* BaThP$_2$O$_8$ (C2/c, no. 15), neutral Th vacancy, 48-atom cell: mTASK net spin moment of the cell 3.957 μB, largest spin moment on one atom 0.615 μB
* GdTl$_9$Te$_6$ (I4/m, no. 87), Tl-site Cd (9-fold site), 1 in 18: r2SCAN meta-GGA (remark: doubtful) net spin moment of the cell 14 μB, largest spin moment on one atom 7.065 μB
* calcium orthovanadate (C2/m, no. 12), vanadium-site Ge, 1 in 8: DFT (PBEsol) net spin moment of the cell 0.999 μB, largest spin moment on one atom 0.326 μB
* LaTaN$_2$O (Pmc2$_1$, no. 26), N-site C (4-fold site), 1 in 16: r2SCAN meta-GGA net spin moment of the cell 1 μB, largest spin moment on one atom 0.455 μB
* Ba$_3$VO$_5$ (I4/mcm, no. 140), neutral Ba vacancy (10-fold site), 36-atom cell: r2SCAN+D3(BJ)-ATM net spin moment of the cell 2 μB, largest spin moment on one atom 0.730 μB
* wurtzite CdTe (P63mc), Zr substituting for Cd, 1 in 18: r2SCAN meta-GGA (remark: doubtful: the moment doesn't fit the electron count, so bands are partly filled on this k-mesh) net spin moment of the cell 1.75 μB, largest spin moment on one atom 1.094 μB
* lutetium trifluoride (Pm$\bar{3}$m, no. 221), neutral interstitial Cu, 32-atom cell: r2SCAN+D3(BJ) net spin moment of the cell 1 μB, largest spin moment on one atom 0.559 μB
* SrV$_4$O$_{10}$ (P$\bar{1}$, no. 2), vanadium-site Na (site 2 of 4), 1 in 8: SCAN+rVV10 net spin moment of the cell 2 μB, largest spin moment on one atom 0.742 μB
* Fe$_3$Al$_2$Si$_3$ (P$\bar{1}$, no. 2), Fe-site Ta (12-fold site), 1 in 12: r2SCAN+rVV10 (remark: doubtful) net spin moment of the cell 1 μB, largest spin moment on one atom 1.154 μB
* GeBi$_4$Se$_7$ (P$\bar{3}$m1, no. 164), Bi-site Sn (site 2 of 2), 1 in 12: vdW-DF2 (remark: doubtful: the moment doesn't fit the electron count, so bands are partly filled on this k-mesh) net spin moment of the cell 0.821 μB, largest spin moment on one atom 0.140 μB
* SiO2 (P1), Fe substituting for Si (site 4 of 4), 1 in 8: DFT-LDA net spin moment of the cell 4 μB, largest spin moment on one atom 2.985 μB
* double perovskite MgLa$_2$GeO$_6$, O-site As, 1 in 18: r2SCAN+rVV10 (remark: doubtful) net spin moment of the cell 0.125 μB, largest spin moment on one atom 0.039 μB
* zircon-type ZrSiO$_4$, Zr-site Au, 1 in 6: r2SCAN meta-GGA (remark: doubtful) net spin moment of the cell 0.111 μB, largest spin moment on one atom 0.054 μB
* KNaTeBr$_6$ (P312, no. 149), neutral Br interstitial, 27-atom cell: BLYP net spin moment of the cell 1 μB, largest spin moment on one atom 0.393 μB
* PbCd3Se2Te2 (Cm), As substituting for Te (next to 4 Cd), 1 in 8: DFT (PBEsol) (remark: doubtful) net spin moment of the cell 0.286 μB, largest spin moment on one atom 0.024 μB
* InSnBr$_3$ (R3c, no. 161), In-site Mn, 1 in 6: DFT (PBEsol) (remark: doubtful: the moment doesn't fit the electron count, so bands are partly filled on this k-mesh) net spin moment of the cell 4.575 μB, largest spin moment on one atom 4.380 μB
* KAuH3 (I4/mmm), Zn substituting for Au (4-fold site), 1 in 8: r2SCAN meta-GGA (remark: doubtful) net spin moment of the cell 0.333 μB, largest spin moment on one atom 0.055 μB
* delafossite copper indium oxide, In-site Er, 1 in 7: DFT (PBEsol) net spin moment of the cell 3 μB, largest spin moment on one atom 2.767 μB
* Ga6N4PAs (P3m1), Fe substituting for Ga (site 5 of 6), 1 in 18: DFT (PBEsol) (remark: doubtful: the moment doesn't fit the electron count, so bands are partly filled on this k-mesh) net spin moment of the cell 4.028 μB, largest spin moment on one atom 3.379 μB
* iron(III) oxide (R$\bar{3}$c, no. 167), O-site Br, 1 in 24: HSE06 hybrid DFT (remark: doubtful: the cells may be in different spin or electronic states, so their differences needn't come from the stated change) net spin moment of the cell 55 μB
* Ti$_4$SnTe$_8$ (R$\bar{3}$m, no. 166), neutral interstitial N, 26-atom cell: DFT (PBEsol) (remark: doubtful) net spin moment of the cell 0.124 μB, largest spin moment on one atom 0.156 μB
* M-type lutetium tantalate (C2/c, no. 15), Ta-site Co, 1 in 4: r2SCAN meta-GGA net spin moment of the cell 2 μB, largest spin moment on one atom 1.185 μB
* Cs$_3$Rb$_2$CuSb$_2$ (R$\bar{3}$m, no. 166), neutral Sb vacancy, 32-atom cell: HLE16 net spin moment of the cell 0.999 μB, largest spin moment on one atom 0.024 μB
* NaMgIrH$_6$ (F$\bar{4}$3m, no. 216), Ir-site Mn, 1 in 4: PBEsol+SOC net spin moment of the cell 2 μB, largest spin moment on one atom 1.985 μB, largest orbital moment on one atom, in size 0.260 μB
* TiMnO$_4$ (Cccm, no. 66), neutral interstitial H, 36-atom cell: DFT (PBEsol) net spin moment of the cell 18.92 μB, largest spin moment on one atom 2.759 μB
* lanthanum zirconate (Fd$\bar{3}$m, no. 227), O-site As (next to 4 La), 1 in 28: r2SCAN meta-GGA net spin moment of the cell 1 μB, largest spin moment on one atom 0.480 μB
* BaMgAg2V2O8 (P-3), Zr substituting for V, 16.7% Zr: WC net spin moment of the cell 1 μB, largest spin moment on one atom 0.193 μB
* scandium vanadate (C2/c, no. 15), vanadium-site Ru, 1 in 4: mBEEF net spin moment of the cell 1 μB, largest spin moment on one atom 0.617 μB
* CdZn$_3$STe$_3$ (Pmm2, no. 25), Te-site Bi (next to 2 Cd and 2 Zn), 1 in 12: DFT-LDA (remark: doubtful: the moment doesn't fit the electron count, so bands are partly filled on this k-mesh) net spin moment of the cell 0.555 μB, largest spin moment on one atom 0.266 μB
* Li$_2$EuGeS$_4$ (I$\bar{4}$2m, no. 121), Li-site Cd, 1 in 8: r2SCAN meta-GGA (remark: doubtful) net spin moment of the cell 27.96 μB, largest spin moment on one atom 6.911 μB
* alpha-boron, Be substitutional (6-fold site), 8.33% Be: vdW-DF-cx (remark: doubtful: the moment doesn't fit the electron count, so bands are partly filled on this k-mesh) net spin moment of the cell 0.521 μB, largest spin moment on one atom 0.130 μB
* PtSe2Br2, neutral Se-on-Br antisite in a sheet, 20-atom cell: DFT (PBEsol) net spin moment of the cell 1 μB, largest spin moment on one atom 0.377 μB